First-principles data

Mn substituting for Si at the coherent interface of C54 TiSi2(001) with O-terminated α-quartz SiO2(0001), one solute atom per 0.59 nm², matched at 1:1 surface cells, rotated by 0.1°, SiO2 strained by -2.9% and -3.4%, with a the shortest axis and c the longest by RPBE (remark: the same calculation in r2SCAN missed its lab check; an idealized interface, with no sites tried inside the SiO2; may depend strongly on the coverage; the conductor would break within itself first; the fracture surfaces are metastable; the bare oxygen-rich face may have a lower form) => Rice-Wang ΔW_sep per solute, solute retained on the cleaved TiSi₂ surface (< 0 embrittling) -0.14 eV
non-crystalline In–Ga–Zn oxide with [In]:[Ga]:[Zn] = 1:2:1, Zn atom (bonded to 4 O; 2.58 Å from the defect) at an O vacancy with two H 2.2 and 4.7 Å away (charge +2; as one H on metal and a hydroxyl; the missing O was bonded to 2 In, 1 Ga and 1 Zn; the metals nearest to the vacant site are Zn at 2.0 Å, Ga at 2.1 Å, In at 2.5 Å, In at 2.9 Å and Ga at 3.2 Å) by HSE06 on r²SCAN geometries (remark: such values missed their lab check; a learned potential made the glass) => C_Q(⁶⁷Zn) -22.9 MHz
AlGa₃P₄ in P4̄3m, cubic, Ni-for-Ga substitution (Ni(Ga)), an ordered alloy by DD-RSH-CAM => nearest-neighbour distance dNN of Ni (neighbour: P), charge 0 2.36 Å, distance of the Ni atom from the lattice site, charge 0 0.06 Å, nearest-neighbour distance dNN of Ni (neighbour: P), charge -1 2.36 Å, distance of the Ni atom from the lattice site, charge -1 0.10 Å
vapor-phase addition of HI to MoO₂(C5H7O2)2 to form MoO(C5H7O2)2(OH)I, acac: acetylacetonate by ωB97M-V//ωB97X-D3(BJ) (remark: not checked against measurements) => ΔH of reaction at 298 K 30.6 kJ mol⁻¹, Gibbs free energy of reaction at 100 °C and 1 bar 88.1 kJ mol⁻¹, Gibbs free energy of reaction at 200 °C and 1 bar 103.5 kJ mol⁻¹, Gibbs free energy of reaction at 300 °C and 1 bar 118.6 kJ mol⁻¹, Gibbs free energy of reaction at 400 °C and 1 bar 133.6 kJ mol⁻¹
OH-terminated MgO(111) (initial bridging hydroxyl density 13.1 nm⁻²) with 3.3 OH/nm² exchanged for F, 0.92 nm² cell by HSE06//r²SCAN+rVV10 => change in vacuum level on surface modification, aligned to the potential in the slab interior 0.89 eV
4H-SiC, Ru in an interstitial position (Ruᵢ), net spin 0 μB at charge +2 and 1 μB at charge +1 by DD-r²SCAN (remark: the carrier changes its orbital on the way; such barriers missed their lab check, and real ones can be far lower) => nonradiative electron capture barrier in the Marcus approximation, charge state +2 before capture 0.56 eV, height of the crossing point above the initial-state minimum in the configuration coordinate diagram, hole capture at q = +1 1.30 eV, hole capture barrier from Marcus theory (initial charge state +1) 2.17 eV
tetragonal PbTiO3 in P4mm, Bi on Ti's site by HSE06 => nearest-neighbour distance dNN of Bi (neighbour: O), charge +1 1.99 Å, distance of the Bi atom from the lattice site, charge +1 0.15 Å, nearest-neighbour distance dNN of Bi (neighbour: O), charge -1 2.17 Å, distance of the Bi atom from the lattice site, charge -1 0.16 Å
RuH(PF₃) adsorbed on the Al/Ru-terminated RuAl(110) surface by r²SCAN+rVV10//rev-vdW-DF2 (remark: the same calculation in rev-vdW-DF2 missed its lab check; a ligand is bound by another atom than usual; the slab's lower magnetic state isn't used) => formation energy referenced to solid Ru and gas-phase HF, PH₃ and H₂ -2.76 eV
single Zr adatom at a type-A step edge (square microfacet) of Al(111) by transition-state theory on RPBE with r²SCAN+rVV10's prefactor (remark: the same calculation in r2SCAN+rVV10 missed its lab check on barriers; the adatom is metastable, as it's lower once it enters or rearranges the surface) => per-path rate constant for interlayer hopping down the step at 25 °C 2.9e-08 s⁻¹, per-path rate constant for interlayer hopping down the step at 100 °C 0.00028 s⁻¹, per-path rate constant for interlayer hopping down the step at 250 °C 9.8 s⁻¹, per-path rate constant for interlayer hopping down the step at 400 °C 3300 s⁻¹
initial complex of ReCl₅ with Zn(C₂H₅)₂ on the gas-phase ligand-exchange pathway to Re(C₂H₅)Cl₄ + Zn(C₂H₅)Cl, triplet by ωB97X-D3(BJ) => scissile Re–Cl bond distance 2.31 Å, Mayer bond order of the reaction's scissile Re–Cl bond 0.96, scissile Zn–C bond distance 1.97 Å, Mayer bond order of the reaction's scissile Zn–C bond 0.96, Re–C distance (bond formed in the reaction) 4.10 Å, Re-C MBO (bond formed on reaction) 0.00
hexagonal La₂O₃ in P3̄m1, trigonal, Sn-for-La substitution (Sn(La)), net spin 0 μB at charge -1 and 1 μB at charge -2, in a metastable form at charge -1 by r2SCAN (remark: one charge is never the lowest (negative U); one charge would lose its carrier to a band; such values missed their lab check) => Franck–Condon energy EFC in final charge state -1, from the ground-state geometry of initial charge state -2 1.76 eV, electron–phonon coupling strength (Huang–Rhys factor) in charge state -1, from the geometry of charge state -2 76, effective vibrational energy ħΩ of the charge -1 state along the -1/-2 configuration coordinate 20 meV, effective vibrational energy ħΩ of the charge -2 state along the -1/-2 configuration coordinate 13 meV
wurtzite AlN in P63mc, Be on Al's site next to S on N's site, charge +1, spin 1/2, about Cs symmetry, nucleus: Be with 2 N at 1.63 Å and 1 S at 2.04 Å, part of the defect, 2.5 Å from the atom with the most spin by HSE06 => net p-electron spin within the atom's projector augmented-wave sphere -0.001 electrons
amorphous indium-gallium oxide (1:5 In:Ga), O atom (bonded to 1 In and 2 Ga; 3.96 Å from the defect) at an O vacancy holding one H (charge -1; as H on metal; the missing O was bonded to 3 Ga; nearest metals Ga at 1.8 Å, Ga at 1.8 Å, Ga at 2.6 Å, Ga at 3.4 Å and Ga at 3.5 Å) by r2SCAN (remark: not checked against measurements; a learned potential made the glass; metals trap two of the electrons, and in HSE06 such forms are almost never as stable as charge +1; includes a lasting rearrangement of the glass; without the cell's charged background, about 0.2 eV higher per unit of positive charge; with the core hole its sign may differ) => initial-state O 1s core-level binding energy shift relative to the O average in the defect-free film 0.33 eV, initial-state O 1s core-level binding energy shift relative to the same atom in the defect-free structure 0.09 eV
the aqueous oxidation of the In-N bond of InCl2(H2O)-NH2 (a cluster model of InN) by Br2, 3 further explicit waters, etchant at 1 mol/L, multistep oxidation by ωB97M-V/SMD//B3LYP-D4 (remark: this method missed its lab check; the change with temperature is unreliable; rough, as its top isn't a saddle; the metal has fewer neighbors than in many solids, so may react far more easily than its film; the metal may hold too few waters; ωB97M-V's barriers on metals are below measured ones) => Gibbs energy of activation at 80 °C taken as the largest increase from the reactants or any preceding minimum 81.3 kJ mol⁻¹, log10 of the pseudo-first-order Eyring rate constant per bond in s⁻¹ at 80 °C and 1 mol/L etchant 0.8
glassy Ta₃N₅, reaction Ta-N + H2 → Ta-H + H-N of one molecule with one Ta-N bond, at one 2.01 Å bond picked as typical, with the attacked Ta bonded to 6 N, and the leaving N to 4 Ta at angles of 87°, 94° and 152° to the bond by rev-vdW-DF2 on r²SCAN+rVV10 geometries (remark: barely checked against measurements; a learned potential made the glass; probably about 0.2 eV too low, to judge by coupled cluster on molecules; the search is unsure in glasses with a metal; the attacked bond doesn't fully break) => relative TS energy ΔETS (w.r.t. the gas-phase reactant and guest-free glass) 1.87 eV, Ea (from the molecule's lowest state next to the bond) 1.49 eV
zinc blende GaAs in F4̄3m, cubic, Te–Si complex (Te(As)–Si(As)), charge 0, atom: Ga with 1 Si at 2.36 Å, 2 As at 2.44 Å and 1 Te at 2.71 Å, 2.4 Å from the defect by r²SCAN ΔSCF (remark: such values missed their lab check, which had only other elements; one k-point can split like atoms by about 0.3 eV) => ΔBE(Ga 2p) vs. defect-free bulk -0.14 eV, initial-state contribution to the Ga 2p core-level shift relative to the perfect crystal -0.10 eV, ΔEB(Ga 2p) due to final-state effects (vs. the pristine host) -0.04 eV
an O vacancy near the interface of orthorhombic HfO2(100) on amorphous SiO2, 5.0 Å into the amorphous SiO2 from interface 1, total charge 0, reaction: Si-Si + H2O → Si-OH + H-Si by RPBE (remark: one path at one site in one model; may include a change elsewhere in the stack; the start differs between HSE06 and r2SCAN; not checked against measurements) => forward energy barrier 1.27 eV
gaseous GaH3(SMe2), name: (dimethyl sulfide)trihydridogallium by binary-encounter-Bethe (BEB) theory on G0W0 levels//ωB97X-D3(BJ) (remark: not checked against measurements) => 100 eV total electron ionisation (EI) cross-section 13.9 Å², 200 eV total electron ionisation (EI) cross-section 11.0 Å², 500 eV total electron ionisation (EI) cross-section 6.54 Å², 1000 eV total electron ionisation (EI) cross-section 4.03 Å²
Zn₂SnO₄ (P₄₁₂₂) with 6.25% of the Sn atoms replaced by Sb (7.7×10²⁰ cm⁻³), periodic array of neutral dopants, at the undoped r2SCAN lattice, no spin-orbit coupling by TASK on r²SCAN geometries (remark: not checked against measurements) => free-electron density normalized to the dopant density (n/N_dop) 1
gaseous InMe2(NHtBu), name: (tert-butylamido)dimethylindium by G0W0@ωB97X-D3(BJ)//ωB97X-D3(BJ) (remark: not checked against measurements) => BE of occupied level 8 (levels counted from the highest, degeneracies grouped) 14.1 eV, BE of occupied level 9 (levels counted from the highest, degeneracies grouped) 15.1 eV, BE of occupied level 10 (levels counted from the highest, degeneracies grouped) 15.7 eV, BE of occupied level 11 (levels counted from the highest, degeneracies grouped) 17.9 eV, BE of occupied level 12 (levels counted from the highest, degeneracies grouped) 21.4 eV, BE of occupied level 13 (levels counted from the highest, degeneracies grouped) 22.1 eV
adsorbed CH₂CHCH on IrAl(110) (mixed Al/Ir termination, Al(CH₃) precoverage 5.9 nm⁻²), 1.02 nm² cell by rev-vdW-DF2 => net atoms-in-molecules (AIM) charge of the adsorbate -0.25 e, Δφ on adsorption -0.32 eV, highest adsorbate normal-mode frequency (harmonic approximation) 3120 cm^-1
Ta in Im3̄m, cubic, He in an interstitial position (Heᵢ), most stable site, He next to 4 Ta, He taken from He gas by RPBE on rescaled r²SCAN geometries (remark: not checked against measurements) => solution energy without ZPE correction 3.64 eV, energy of solution corrected for zero-point vibrations using r2SCAN frequencies 3.73 eV
an extra Ni atom in amorphous ZrO2, charge +3, mean over cells' lowest sites by r2SCAN (remark: this method missed its lab check; a learned potential made the glass) => nearest-neighbor distance of Ni 1.83 Å
the product complex of the gas-phase ligand exchange Pt(CH3)2F4 + Al(CH3)3 → Pt(CH3)3F3 + Al(CH3)2F, singlet by PW6B95-D3(BJ)//ωB97X-D3(BJ) (remark: not checked against measurements) => enthalpy at 298 K with respect to the infinitely separated reactants -387.1 kJ mol⁻¹
amorphous indium-gallium oxide (2:1 In:Ga), O atom (neighbours Ga at 1.92 Å (which has 3 O), In at 2.19 Å (6 O), In at 2.21 Å (5 O), In at 2.42 Å (6 O); 2.7 Å from the defect) at an O vacancy (charge 0; the missing O was bonded to 2 In and 2 Ga; nearest metals Ga at 1.6 Å, Ga at 1.7 Å, In at 2.6 Å, In at 2.8 Å and Ga at 3.4 Å) by r²SCAN with half a core hole (remark: such values missed their lab check; a learned potential made the glass; includes a lasting rearrangement of the glass) => O K-edge XAS onset shift vs. the same atom in the defect-free structure -0.55 eV, defect-induced shift of the same atom's O K-edge absorption centroid -0.01 eV
initially clean W(110) with 4.7 F atoms added per nm², recoil ejection of W from the surface, kick along the outward normal to the W atom, which has 10 W-W and 1 W-F bonds to the surface and lies 1.59 Å below the highest atom, 0.85 nm² cell at 0 K by r²SCAN+rVV10 on r²SCAN geometries (remark: the same calculation in r2SCAN missed its lab check on differences between elements' cohesive energies; the free atom's calculated spin isn't the real one's) => unrelaxed removal energy of neutral W (all atoms fixed) 9.89 eV
amorphous indium-zinc oxide (2:1 In:Zn), O atom (bonded to 2 In and 2 Zn; 2.70 Å from the defect) at an O vacancy holding two H (charge +2; as one H on metal and a hydroxyl; the missing O was bonded to 4 In; nearest metals In at 1.9 Å, In at 2.0 Å, In at 2.4 Å, In at 2.6 Å and In at 3.3 Å) by r2SCAN (remark: such values missed their lab check; a learned potential made the glass; includes a lasting rearrangement of the glass) => ¹⁷O C_Q 4.06 MHz, EFG tensor asymmetry 0.41
C_O + H near the interface of amorphous Al₂O₃ on amorphous InGaZnO₄, 6.3 Å into the amorphous InGaZnO4 from interface 2 by r2SCAN (remark: one site in one model; one charge is only metastable; the passivant doesn't stay bonded at the defect; the defect moves or rebonds away from this site; includes a wider rearrangement of the stack; an unsure charge correction; its depth differs with its charge; the same calculation in HSE06 missed its lab check) => ε(+7/+5) − E_VBM, a-InGaZnO₄ 3.54 eV
amorphous GeSe2, reaction Se-Se + HCl → Se-Cl + H-Se of one molecule with one Se-Se bond, at one 2.35 Å bond picked as typical, with the attacked Se bonded to 1 Se and 1 Ge, and the leaving Se to 1 Se and 1 Ge at an angle of 99° to the bond by rev-vdW-DF2 on r²SCAN+rVV10 geometries (remark: not checked against measurements; a learned potential made the glass) => ΔE(free molecule + empty glass → pre-reaction complex) -0.47 eV
non-crystalline In–Ga–Zn oxide with [In]:[Ga]:[Zn] = 2:1:1, O atom (bonded to 1 In and 2 Zn; 3.85 Å from the defect) at an O vacancy (charge 0; the missing O was bonded to 3 In and 1 Zn; nearest metals Zn at 1.5 Å, In at 2.1 Å, In at 2.1 Å, In at 2.6 Å and In at 3.5 Å) by HSE06 on r²SCAN geometries (remark: such values missed their lab check; a learned potential made the glass; it may ionize in a larger cell) => ¹⁷O C_Q 3.25 MHz
Cu₂O in Pn3̄m, cubic, H–Zn complex (Hᵢ–Zn(Cu)), charge 0, C1 but nearly Cs symmetry, local vibrational mode: the highest of 3, mainly a stretch of Zn-H by r2SCAN (remark: the structure may be metastable in r2SCAN) => harmonic wavenumber 1576 cm^-1, harmonic vibrational frequency of the deuterated defect (H → D) 1123 cm^-1
hydroxylated α-Al₂O₃(0001) with 15.3 bridging OH per nm², reaction O-H* + InCp → O-In* + CpH (first ligand exchange), 1.37 nm² cell by RPBE//r²SCAN+rVV10 (remark: r2SCAN+rVV10 missed its lab check on barriers) => E_act (adsorbed reactants → TS) 1.52 eV, transition-state energy relative to the separated reactants 1.81 eV, reverse barrier from the adsorbed products 0.89 eV, overall energy barrier including desorption (largest rise from any state to a subsequent one) 1.81 eV